Simulation summary

HSE06 + spin-orbit coupling predicts that conduction-band electrons in CLYC (Cs2LiYCl6) has a S (600 K, doping 1e+18 cm⁻³) of -739 μV K⁻¹, a S (600 K, doping 1e+19 cm⁻³) of -540 μV K⁻¹, a S (600 K, doping 1e+20 cm⁻³) of -344 μV K⁻¹ and a S (600 K, doping 1e+21 cm⁻³) of -162 μV K⁻¹.

HSE06 + spin-orbit coupling predicts that positive charge carriers (holes) in ordered CaTe0.8S0.2 (space group Immm, no. 71) has a S (600 K, doping 1e+18 cm⁻³) of 488 μV K⁻¹, a S (600 K, doping 1e+19 cm⁻³) of 295 μV K⁻¹, a S (600 K, doping 1e+20 cm⁻³) of 137 μV K⁻¹ and a S (600 K, doping 1e+21 cm⁻³) of 44 μV K⁻¹.

HSE06 + spin-orbit coupling predicts that conduction-band electrons in Se2 Sr1 (space group I4/mcm, no. 140) has a S (600 K, doping 1e+18 cm⁻³) of -675 μV K⁻¹, a S (600 K, doping 1e+19 cm⁻³) of -477 μV K⁻¹, a S (600 K, doping 1e+20 cm⁻³) of -285 μV K⁻¹ and a S (600 K, doping 1e+21 cm⁻³) of -129 μV K⁻¹.

HSE06 + spin-orbit coupling gives electrons in MgIn2S4 (space group Fd-3m) a S (600 K, doping 1e+18 cm⁻³) of -560 μV K⁻¹, a S (600 K, doping 1e+19 cm⁻³) of -362 μV K⁻¹, a S (600 K, doping 1e+20 cm⁻³) of -177 μV K⁻¹ and a S (600 K, doping 1e+21 cm⁻³) of -55 μV K⁻¹.

HSE06 + spin-orbit coupling predicts that positive charge carriers (holes) in Ba1 O1 Te1 Zn1 (space group P63mc, no. 186) has a S (600 K, doping 1e+18 cm⁻³) of 493 μV K⁻¹, a S (600 K, doping 1e+19 cm⁻³) of 299 μV K⁻¹, a S (600 K, doping 1e+20 cm⁻³) of 132 μV K⁻¹ and a S (600 K, doping 1e+21 cm⁻³) of 45 μV K⁻¹.

HSE06 + spin-orbit coupling predicts that electrons in LaSb5O12 (space group R-3m) has a S (600 K, doping 1e+18 cm⁻³) of -731 μV K⁻¹, a S (600 K, doping 1e+19 cm⁻³) of -533 μV K⁻¹, a S (600 K, doping 1e+20 cm⁻³) of -335 μV K⁻¹ and a S (600 K, doping 1e+21 cm⁻³) of -138 μV K⁻¹.

HSE06 + spin-orbit coupling gives positive charge carriers (holes) in Al3 O6 Y1 (space group C2/c, no. 15) a S (600 K, doping 1e+18 cm⁻³) of 736 μV K⁻¹, a S (600 K, doping 1e+19 cm⁻³) of 537 μV K⁻¹, a S (600 K, doping 1e+20 cm⁻³) of 340 μV K⁻¹ and a S (600 K, doping 1e+21 cm⁻³) of 148 μV K⁻¹.

HSE06 + spin-orbit coupling predicts that conduction-band electrons in As1 Cd1 Ge1 P1 (space group I212121, no. 24) has a S (600 K, doping 1e+18 cm⁻³) of -263 μV K⁻¹ and a S (600 K, doping 1e+19 cm⁻³) of -107 μV K⁻¹.